With DFT (r2SCAN), we obtain for Ta2TiW5 (space group Pmm2) a formation energy of 0.08 eV per atom.
Calculations on Ag2Rh5 (space group I4/mmm) (uniaxial strain ε = +1% along [001]) with DFT (PBEsol) yield a lowest optical phonon at the zone centre (negative if imaginary) of 67.71 cm⁻¹.